At the r²SCAN+rVV10 level, one N2 molecule in amorphous GeSe2 (at one cell's bottleneck, in a ring of 10 Ge and 10 Se atoms, centred 2.47 Å from the nearest atom of the undisturbed glass, closest contact N to Se 2.96 Å, at the transition state) (remark: a learned potential made the glass; the top is approximate, as no saddle converged) shows an atoms-in-molecules (AIM) net molecular charge of -0.05 e, an intramolecular bond distance of 1.114 Å, a displacement of the most displaced atom of the amorphous host of 0.50 Å and a glass deformation energy E_def of 0.32 eV.
At the r²SCAN+rVV10 level, one H2 molecule in CaMgSi2O6 glass (at one cell's bottleneck, in a ring of 1 Ca, 2 Mg, 2 Si and 5 O atoms, centred 1.73 Å from the nearest atom of the undisturbed glass, closest contact H to O 1.81 Å, at the transition state) (remark: a learned potential made the glass) shows an atoms-in-molecules (AIM) net molecular charge of -0.04 e, an intramolecular bond distance of 0.743 Å, a displacement of the most displaced atom of the amorphous host of 0.43 Å and a glass deformation energy E_def of 0.47 eV.
At the r²SCAN+rVV10 level, one N2 molecule in BSG dielectric containing four boron atoms per 15 silicon atoms (represented by Si30B8O72) (most stable site in a single supercell, center 3.52 Å from the nearest unperturbed host atom, shortest guest–host distance d(N–O) = 3.24 Å, static) (remark: the glass is a bond-switching model) shows an atoms-in-molecules (AIM) net molecular charge of 0.00 e, an intramolecular bond distance of 1.112 Å, a displacement of the most displaced atom of the amorphous host of 0.03 Å and a glass deformation energy E_def of 0.00 eV.
According to r²SCAN+rVV10, one H2O molecule in GeS2 glass (at one cell's bottleneck, in a ring of 9 Ge and 9 S atoms, centred 2.72 Å from the nearest atom of the undisturbed glass, closest contact H to S 2.31 Å, at the transition state) (remark: a learned potential made the glass; a lower path may be missing) has an atoms-in-molecules (AIM) net molecular charge of -0.06 e, a length of the molecule's longest bond of 0.971 Å, a displacement of the most displaced atom of the amorphous host of 0.42 Å and a glass deformation energy E_def of 0.12 eV.
According to r²SCAN+rVV10, one HF molecule in As2Se3 glass (at the saddle point of the hop through one cell's limiting aperture, centered 2.19 Å from the closest atom of the undeformed glass, nearest contact H–Se 2.60 Å) (remark: a learned potential made the glass; the gas only turns or shifts at the saddle; a lower path may be missing) has an atoms-in-molecules (AIM) net molecular charge of -0.07 e, an intramolecular bond distance of 0.949 Å, a displacement of the most displaced atom of the amorphous host of 1.02 Å and a glass deformation energy E_def of 0.33 eV.